Simulation summary

HfZr3S8 (space group I-42m)
functional: revPBE
directionally averaged hole effective mass (harmonic mean): 0.476 m_e

cubic Tl2MgZnH6 (thallium magnesium zinc hydride) (space group Fm-3m)
functional: PBEsol
directionally averaged hole effective mass (harmonic mean): 0.486 m_e

Ga3AlPAs3 (space group Amm2)
functional: PBE
directionally averaged hole effective mass (harmonic mean): 0.125 m_e

orthorhombic B2Al2P3As (space group Amm2)
functional: LDA
directionally averaged hole effective mass (harmonic mean): 0.294 m_e

tetragonal Ba2ZrTiO6 (barium zirconium titanium oxide) (space group P4/mmm)
functional: PBE
directionally averaged hole effective mass (harmonic mean): 1.258 m_e

rhombohedral Rb4ZnPAs (space group R3m)
functional: PBEsol
directionally averaged hole effective mass (harmonic mean): 1.733 m_e

monoclinic Mg3Cd3S4Se2 (space group Cm), [010]–[001] shear strain: +1.12%
functional: AM05
directionally averaged hole effective mass (harmonic mean): 0.493 m_e

trigonal Ga5ScN6 (gallium scandium nitride) (space group P3m1)
functional: PBE
directionally averaged hole effective mass (harmonic mean): 0.539 m_e
polycrystalline shear modulus in the Voigt-Reuss-Hill approximation: 79.80 GPa
Hill Young's modulus EH: 205.8 GPa
C11: 293.8 GPa
C12: 106.2 GPa

orthorhombic TlCl (thallium chloride) (space group Cmcm), +1% biaxial strain in (100), no Poisson relaxation
functional: PBE
directionally averaged hole effective mass (harmonic mean): 0.472 m_e
measured: unstrained TlCl (Pm-3m): hole mass = 0.98 m_e (along perpendicular to [100], polaron mass, X point, perpendicular to 100, cyclotron resonance)

trigonal Mg2ZnO3 (magnesium zinc oxide) (space group P-3m1), +2% (0001) biaxial strain
functional: PBE+D3(BJ)
remark: doubtful
directionally averaged hole effective mass (harmonic mean): 1.143 m_e

rhombohedral Sc4InN5 (scandium indium nitride) (space group R-3m), +2% biaxial strain in (0001), no Poisson relaxation
functional: WC
directionally averaged hole effective mass (harmonic mean): 0.582 m_e

orthorhombic WMoO6 (tungsten molybdenum oxide) (space group Amm2), ε_[010] = +1.5%, uniaxial
functional: PBE
remark: doubtful
directionally averaged hole effective mass (harmonic mean): 1.742 m_e

monoclinic CdMnTe2 (cadmium manganese telluride) (space group Cm)
functional: PBEsol
remark: doubtful: the k-points may have missed a band edge, or a crossing of bands
directionally averaged hole effective mass (harmonic mean): 0.394 m_e

In2Ga3P4As (space group Imm2), -1.6% biaxial strain in the (010) plane
functional: revPBE
directionally averaged hole effective mass (harmonic mean): 0.173 m_e

cubic Rb4HfSe4 (rubidium hafnium selenide) (space group P-43m)
functional: PBEsol
remark: doubtful
directionally averaged hole effective mass (harmonic mean): 4.956 m_e

monoclinic Pb3Ti2SnO9 (lead titanium tin oxide) (space group Pm)
functional: r²SCAN
remark: doubtful
directionally averaged hole effective mass (harmonic mean): 0.608 m_e